DFT results

Compound  Space group  System  Functional  Remark  Conduction band minimum below the vacuum level [eV]  experimental value
rhombohedral indium scandium oxide InScO3 (11-20)  R3m  film thickness 3.4 Å  DFT (PBEsol)  -  3.60  -
monoclinic PbSnSSe  Pm  freestanding sheet, 2 layers thick  DFT-LDA  doubtful  5.04  -
tetragonal gallium phosphide GaP (100)  P42/mnm  film thickness 13.3 Å  HSE06 hybrid DFT  -  3.69  GaP (F-43m): electron affinity = 3.4 eV ((100) face, cleaned and annealed surface, UV photoemission)
tetragonal ordered Mg0.5Hg0.5Se (110)  I-42d  film thickness 10.6 Å  HSE06 hybrid DFT  -  4.11  -